{"compound": "FePd9Ta2", "space_group": "P4/mmm, no. 123", "method": "DFT-r2SCAN", "DOS(E_F) (with SOC) [per eV per atom]": 0.25}
{"compound": "CePa3Se8", "space_group": "R-3m, no. 166", "method": "r2SCAN+rVV10", "DOS(E_F) (with SOC) [per eV per atom]": 0.74}
{"compound": "Rh3SnBi2", "space_group": "Cmcm", "method": "DFT-r2SCAN", "DOS(E_F) (with SOC) [per eV per atom]": 0.50}
{"compound": "BiO3Sr", "space_group": "R-3c, no. 167", "method": "DFT-r2SCAN", "DOS(E_F) (with SOC) [per eV per atom]": 0.19}
{"compound": "AsCu2SbSr", "space_group": "P4/nmm, no. 129", "method": "DFT-r2SCAN", "DOS(E_F) (with SOC) [per eV per atom]": 0.36}
{"compound": "Au5Sb", "space_group": "C2/m, no. 12", "method": "DFT-r2SCAN", "DOS(E_F) (with SOC) [per eV per atom]": 0.29}
{"compound": "Ba3O12Re2SrYb2", "space_group": "Cm, no. 8", "method": "DFT-r2SCAN", "DOS(E_F) (with SOC) [per eV per atom]": 0.53}
{"compound": "AgAu2Mn", "space_group": "I-4m2, no. 119", "method": "DFT-r2SCAN", "DOS(E_F) (with SOC) [per eV per atom]": 0.31}